| formula | space group | functional | remark | formation energy [eV atom⁻¹] |
|---|---|---|---|---|
| K₂InCoF₆ | Fm-3m | PBE | - | -2.25 |
| scandium dichloride | Fm-3m | PBE | - | -1.63 |
| tin nitride | P31c | PET-OMAD-S (machine-learned potential) | - | 0.20 |
| InScAl₂N₄ | P3m1 | PET-MAD-S 1.6 (machine-learned potential) | - | -1.22 |
| Ag₄In₇Sn | P-43m | r2SCAN+D3(BJ) | doubtful: it includes the strain energy of another functional's geometry | -0.02 |
| Ag₂FeAlF₇ | Imma | PBE+U | - | -2.57 |
| VOs2Al | Fm-3m | MACE-MPA-0 (machine-learned potential) | - | -0.47 |
| Ga3NPAs | P3m1 | PBE | doubtful: it includes the strain energy of another functional's geometry | -0.15 |
| AlB₂As₃ | R32 | PBEsol | doubtful: it includes the strain energy of another functional's geometry | 0.43 |
| GaAlBN₃ | P3m1 | LDA | doubtful: it includes the strain energy of another functional's geometry | -0.24 |
| AgInSn₂ | P-6m2 | SCAN | - | 0.07 |
| Sr₃SSe₂ | P-6m2 | LDA | doubtful: it includes the strain energy of another functional's geometry | -2.09 |